{"compound": "V_O + S near the interface of a-HfO2 on a-InGaZnO4", "system": "z = 0.0 Å into amorphous HfO2, with z = 0 at interface 1", "method": "HISS", "remark": "one site in one model; includes a wider rearrangement of the stack; a lower structure may be missing; not checked against measurements", "energy required to remove the S atom to a free neutral atom at fixed defect charge +2 [eV]": 2.34, "sulfur binding energy (positive when bound, relative to the free atom) for E_F at the bottom of the conduction band of amorphous InGaZnO4 [eV]": 4.19}
{"compound": "V_O + S near the interface of a-SiO2 on a-InGaZnO4", "system": "z = 6.4 Å into amorphous InGaZnO4, with z = 0 at interface 1", "method": "HSE06", "remark": "one site in one model; a nearby site is lower; a lower state of another sort isn't counted; a lower structure may be missing; includes a wider rearrangement of the stack; not checked against measurements", "energy required to remove the S atom to a free neutral atom at fixed defect charge +2 [eV]": 2.88}
{"compound": "V_O + S near the interface of a-HfO2 on a-SiO2", "system": "z = 1.2 Å into amorphous HfO2, with z = 0 at interface 1", "method": "HISS", "remark": "one site in one model; a nearby site is lower; a lower state of another sort isn't counted; a lower structure may be missing; the passivant doesn't stay bonded at the defect; includes a wider rearrangement of the stack; an unsure charge correction; not checked against measurements", "binding energy with respect to atomic S (positive = exothermic binding) at E_F = E_V of amorphous HfO2 [eV]": 12.31}
{"compound": "V_O + S near the interface of a-HfO2 on a-In2O3", "system": "z = 6.5 Å into amorphous In2O3, with z = 0 at interface 1", "method": "HSE06", "remark": "one site in one model; a lower structure may be missing; includes a wider rearrangement of the stack; not checked against measurements", "binding energy with respect to atomic S (positive = exothermic binding) at E_F = E_V of amorphous In2O3 [eV]": 3.38}
{"compound": "As dangling bond backed by one each of As, Ga and In, with an S atom added, near the interface of Al2O3 on As-terminated In0.5Ga0.5As(001)", "system": "depth 0.9 Å in the In0.5Ga0.5As, upper As-terminated (001) face against Al2O3, interface 1", "method": "r2SCAN", "remark": "one site in one model; the carrier is trapped on other atoms nearby; the site was built around H, so may be tight; a lower structure may be missing; the passivant also bonds to other atoms; includes a wider rearrangement of the stack; not checked against measurements", "energy required to remove the S atom to a free neutral atom at fixed defect charge 0 [eV]": 3.47}